DFT results

hexagonal molybdenum monocarbide (MoC) [P-6m2, hexagonal], vacancy-mediated Li diffusion, on Mo's site, paired with a vacancy of Mo, rich limits set by the pure elements or spontaneous vacancies, ignoring other compounds | DFT (r2SCAN) (remark: this method missed its lab check; diffusion in real samples may be far faster) | Q with thermal equilibrium vacancies (Mo-rich limit): 7.92 eV | Q with thermal equilibrium vacancies (C-rich limit): 7.50 eV